DFT results

We ran vdW-DF3-opt1 on cubic InCaF6(001) surface in No. 225 (4.3 Å film) (remark: doubtful: it includes the strain energy of another functional's geometry) and found that its γ_surf is 0.4 J/m2.
When tetragonal FeNi(101) surface in No. 141 (12.5 Å film) is calculated with HSE (remark: doubtful: it includes the strain energy of another functional's geometry), the γ_surf is 2.1 J/m2.
We ran r2SCAN+SOC on tetragonal Ga5AgMg4(110) surface in No. 123 (8.5 Å film) (remark: doubtful: it includes the strain energy of another functional's geometry) and found that its γ_surf is 0.7 J/m2.
When cubic ZnRhRuTi(110) surface in No. 216 (8.5 Å film) is calculated with HSE (remark: doubtful: it includes the strain energy of another functional's geometry), the γ_surf is 2.2 J/m2.
When orthorhombic PdZrGe(001) surface in No. 62 (11.5 Å film) is calculated with GGA-PBEsol, the γ_surf is 2.4 J/m2.
When orthorhombic Fe2CuS3(010) surface in No. 62 (9.6 Å film) is calculated with HISS (remark: doubtful: it includes the strain energy of another functional's geometry), the γ_surf is 0.0 J/m2.
We ran HSE on monoclinic Ca4Sr3Ba2(100) surface in No. 12 (8.3 Å film) (remark: doubtful: it includes the strain energy of another functional's geometry) and found that its γ_surf is 0.4 J/m2.
When tetragonal VZr4N4(101) surface in No. 87 (7.6 Å film) is calculated with MS-PBEl (remark: doubtful: it includes the strain energy of another functional's geometry), the γ_surf is 2.2 J/m2.
When orthorhombic ZnHg4Se2Te3(100) surface in No. 44 (8.9 Å film) is calculated with r²SCAN, the γ_surf is 0.2 J/m2.
We ran HSEsol on monoclinic Cu2AgCa2(010) surface in No. 15 (11.1 Å film) (remark: doubtful: it includes the strain energy of another functional's geometry) and found that its γ_surf is 0.8 J/m2.
We ran SevenNet-l3i5 (machine-learned potential) on the (100) surface of LaRhSn2 in Cmcm (6.8 Å film) and found that its γ_surf is 0.8 J/m2.
When tetragonal ZnPd4Sc5(110) surface in No. 123 (6.9 Å film) is calculated with HSE (remark: doubtful: it includes the strain energy of another functional's geometry), the γ_surf is 1.3 J/m2.
We ran GGA-PBEsol on trigonal Al2AgAu2La(10-10) surface in No. 164 (11.5 Å film) and found that its γ_surf is 1.4 J/m2.
When trigonal Zn2AgAu2Sr(10-10) surface in No. 164 (3.9 Å film) is calculated with GGA-PBEsol, the γ_surf is 1.1 J/m2.
When tetragonal Ir4LaB4(001) surface in No. 86 (5.9 Å film) is calculated with MACE-MPA-0 (machine-learned potential), the γ_surf is 2.0 J/m2.
We ran r2SCAN+SOC on tetragonal Zn2Rh2Ba(100) surface in No. 139 (6.7 Å film) (remark: doubtful: it includes the strain energy of another functional's geometry) and found that its γ_surf is 1.1 J/m2.
When tetragonal Al2Co3W(110) surface in No. 123 (7.7 Å film) is calculated with optPBE-vdW (remark: doubtful: it includes the strain energy of another functional's geometry), the γ_surf is 2.5 J/m2.
We ran SCAN+rVV10 on monoclinic Ta2Ti3C4(001) surface in No. 12 (19.6 Å film) (remark: doubtful: it includes the strain energy of another functional's geometry) and found that its γ_surf is 2.9 J/m2.
We ran r2SCAN+rVV10 on the (100) surface of Co3B in Pnma (12.7 Å film) (remark: doubtful: it includes the strain energy of another functional's geometry) and found that its γ_surf is 3.2 J/m2.
When orthorhombic PdRbCsS2(100) surface in No. 44 (11.0 Å film) is calculated with r2SCAN+SOC, the γ_surf is 0.7 J/m2.
We ran r2SCAN+rVV10 on tetragonal ZnNiRhHf(100) surface in No. 119 (10.1 Å film) and found that its γ_surf is 2.4 J/m2.
When the (311) surface of NiSi2 in Fm-3m (14.6 Å film) is calculated with HSE (remark: doubtful: it includes the strain energy of another functional's geometry), the γ_surf is 1.3 J/m2.
We ran MACE-MPA-0 (machine-learned potential) on monoclinic Ni4Co(100) surface in No. 12 (7.1 Å film) and found that its γ_surf is 2.7 J/m2.
When monoclinic WYN3(001) surface in No. 15 (11.6 Å film) is calculated with PET-MAD-S 1.6 (machine-learned potential), the γ_surf is 1.8 J/m2.
When tetragonal MnK2Cl4Br2(101) surface in No. 139 (11.3 Å film) is calculated with PET-OMat-S (machine-learned potential), the γ_surf is 0.0 J/m2.
When the (11-20) surface of InGa4P5 in R3m (7.8 Å film) is calculated with GGA-PBEsol, the γ_surf is 0.8 J/m2.
When tetragonal Au2IrMg3(110) surface in No. 123 (6.6 Å film) is calculated with PET-OMat-S (machine-learned potential), the γ_surf is 1.1 J/m2.
We ran GGA-PBEsol on monoclinic Al2CoSi2(010) surface in No. 12 (5.5 Å film) and found that its γ_surf is 1.6 J/m2.
When the (010) face of lithium azide (LiN3) in No. 12 (6.6 Å film) is calculated with optB86b-vdW (remark: doubtful: it includes the strain energy of another functional's geometry), the γ_surf is 0.3 J/m2.
We ran mBEEF on tetragonal ZrY2As3(001) surface in No. 139 (16.8 Å film) (remark: doubtful: it includes the strain energy of another functional's geometry) and found that its γ_surf is 0.6 J/m2.
When tetragonal Ru2YbGe2(100) surface in No. 139 (10.5 Å film) is calculated with HSE (remark: doubtful: it includes the strain energy of another functional's geometry), the γ_surf is 1.9 J/m2.
When monoclinic ZnCd4S3Se2(010) surface in No. 8 (6.2 Å film) is calculated with PET-MAD-S 1.6 (machine-learned potential), the γ_surf is 0.4 J/m2.